First-principles data

* tetragonal Zr5SiN8 (I-4, #82): DFT (LDA) (remark: doubtful) directionally averaged hole effective mass (harmonic mean) 1.257 m_0
* orthorhombic HgMg3STe3 (Pmm2, #25), uniaxial ε_[100] = +1%, ε⊥ = 0: LAK directionally averaged hole effective mass (harmonic mean) 0.519 m_0
* hexagonal Nb3Al3N8 (P-6, #174): DFT (LDA) (remark: doubtful) directionally averaged hole effective mass (harmonic mean) 1.336 m_0
* alpha-rhombohedral B: DFT-r2SCAN directionally averaged hole effective mass (harmonic mean) 0.274 m_0 [experiment: B (β-rhombohedral, R-3m): hole mass = 1.8 m_e]